First-principles data

transition-state theory on r2SCAN+rVV10 predicts that a single Cu adatom on Cu(111) under 3% of biaxial compression (remark: not checked against measurements; only a scale, as the barrier is under 3 kT) has a rate per path of hopping in the easiest direction (25 °C) of 3.9e+11 s⁻¹, a rate per path of hopping in the easiest direction (100 °C) of 5.4e+11 s⁻¹, a rate per path of hopping in the easiest direction (250 °C) of 7.7e+11 s⁻¹ and a rate per path of hopping in the easiest direction (400 °C) of 9.5e+11 s⁻¹.
transition-state theory on r2SCAN+rVV10 predicts that an isolated W adatom on W(110) with 0.25 ML of Ge substituted into the surface layer (remark: not checked against measurements; the added element's arrangement is assumed) has a rate per path of hopping in the easiest direction (25 °C) of 1e-06 s⁻¹, a rate per path of hopping in the easiest direction (100 °C) of 0.0051 s⁻¹, a rate per path of hopping in the easiest direction (250 °C) of 81 s⁻¹ and a rate per path of hopping in the easiest direction (400 °C) of 17000 s⁻¹.
transition-state theory on r2SCAN+rVV10 predicts that an isolated Ru adatom on Ru(0001) with 0.25 ML of Ni substituted into the surface layer (remark: not checked against measurements; the added element's arrangement is assumed) has a rate per path of hopping in the easiest direction (25 °C) of 6.5 s⁻¹, a rate per path of hopping in the easiest direction (100 °C) of 1600 s⁻¹, a rate per path of hopping in the easiest direction (250 °C) of 870000 s⁻¹ and a rate per path of hopping in the easiest direction (400 °C) of 2.8e+07 s⁻¹.
transition-state theory on PBEsol with r2SCAN+rVV10's prefactor predicts that a single adatom of Ru on Mo(110) with one quarter of its top-layer sites taken by Sb (remark: not checked against measurements; the adatom is partly embedded, or the surface buckles under it; the added element's arrangement is assumed) has a rate per path of hopping in the easiest direction (25 °C) of 1.6e-06 s⁻¹, a rate per path of hopping in the easiest direction (100 °C) of 0.0070 s⁻¹, a rate per path of hopping in the easiest direction (250 °C) of 97 s⁻¹ and a rate per path of hopping in the easiest direction (400 °C) of 19000 s⁻¹.
transition-state theory on RPBE predicts that a single Cr adatom on Co(0001) (remark: the same calculation in r2SCAN+rVV10 missed its lab check on barriers; functionals disagree on its spin) has a rate per path of hopping in the easiest direction (25 °C) of 6.6e+10 s⁻¹.
transition-state theory on HSE06//r2SCAN+rVV10 with r2SCAN+rVV10's prefactor gives one iridium atom adsorbed on the bare (0001) face of β-phase Si₃N₄ (remark: the same calculation in r2SCAN+rVV10 missed its lab check on barriers; the surface is metastable, as it has a lower form) a rate per path of hopping in the easiest direction (25 °C) of 1.2e-30 s⁻¹, a rate per path of hopping in the easiest direction (100 °C) of 4.2e-22 s⁻¹, a rate per path of hopping in the easiest direction (250 °C) of 2.3e-12 s⁻¹ and a rate per path of hopping in the easiest direction (400 °C) of 5.9e-07 s⁻¹.
transition-state theory on PBEsol with r2SCAN+rVV10's prefactor predicts that an individual Ir adatom on a one-atom-thick Pt overlayer lattice-matched to its Ir(111) substrate (remark: not checked against measurements; functionals disagree on its spin; the added element's arrangement is assumed) has a rate per path of hopping in the easiest direction (25 °C) of 3.8e+07 s⁻¹, a rate per path of hopping in the easiest direction (100 °C) of 3.3e+08 s⁻¹, a rate per path of hopping in the easiest direction (250 °C) of 3.9e+09 s⁻¹ and a rate per path of hopping in the easiest direction (400 °C) of 1.5e+10 s⁻¹.
transition-state theory on rev-vdW-DF2 predicts that a single W adatom on diamond(111), with one H on each top C atom (remark: the same calculation in r2SCAN+rVV10 missed its lab check on barriers; a lower site between the capping atoms may have been missed; the prefactor is assumed, and may be tenfold off; only a scale, as the barrier is under 3 kT) has a rate per path of hopping in the easiest direction (25 °C) of 5.1e+12 s⁻¹, a rate per path of hopping in the easiest direction (100 °C) of 6.7e+12 s⁻¹, a rate per path of hopping in the easiest direction (250 °C) of 9.8e+12 s⁻¹ and a rate per path of hopping in the easiest direction (400 °C) of 1.3e+13 s⁻¹.
transition-state theory on r2SCAN+rVV10 gives an isolated Al adatom on O-terminated TiN(111) (a full O monolayer in place of the next N layer) (remark: this method missed its lab check on barriers; an idealized termination) a rate per path of hopping in the easiest direction (25 °C) of 110 s⁻¹, a rate per path of hopping in the easiest direction (100 °C) of 20000 s⁻¹, a rate per path of hopping in the easiest direction (250 °C) of 7.9e+06 s⁻¹ and a rate per path of hopping in the easiest direction (400 °C) of 2.2e+08 s⁻¹.
transition-state theory on HSE06//r2SCAN+rVV10 with r2SCAN+rVV10's prefactor predicts that a single Cu adatom on 4H-SiC(0001), with one H on each top Si atom (remark: the same calculation in r2SCAN+rVV10 missed its lab check on barriers; only a scale, as the barrier is under 3 kT) has a rate per path of hopping in the easiest direction (25 °C) of 6.7e+11 s⁻¹, a rate per path of hopping in the easiest direction (100 °C) of 7.8e+11 s⁻¹, a rate per path of hopping in the easiest direction (250 °C) of 9.1e+11 s⁻¹ and a rate per path of hopping in the easiest direction (400 °C) of 1e+12 s⁻¹.
transition-state theory on r2SCAN+rVV10 gives a single Cu adatom on a coherently strained Mo bilayer on a substrate of Ta(110) (remark: not checked against measurements; the added element's arrangement is assumed) a rate per path of hopping in the easiest direction (25 °C) of 3.9e+06 s⁻¹, a rate per path of hopping in the easiest direction (100 °C) of 4.7e+07 s⁻¹, a rate per path of hopping in the easiest direction (250 °C) of 8.2e+08 s⁻¹ and a rate per path of hopping in the easiest direction (400 °C) of 4e+09 s⁻¹.
transition-state theory on PBEsol with r2SCAN+rVV10's prefactor predicts that Fe_1 on monolayer MoS₂ (remark: the same calculation in r2SCAN+rVV10 missed its lab check on barriers) has a rate per path of hopping in the easiest direction (25 °C) of 0.021 s⁻¹, a rate per path of hopping in the easiest direction (100 °C) of 17 s⁻¹, a rate per path of hopping in the easiest direction (250 °C) of 36000 s⁻¹ and a rate per path of hopping in the easiest direction (400 °C) of 2.5e+06 s⁻¹.